| Compound | Symmetry | Theory | Remark | Energy of mixing ΔE_mix (reference states: Sr₂Ir₂AlSi and Sr₂Ir₂SnSi, both in space group P4mm) [meV per atom] |
|---|---|---|---|---|
| Sr₄Ir₄AlSnSi₂ | I4mm | LDA | doubtful: it includes the strain energy of another functional's geometry | 1.818 |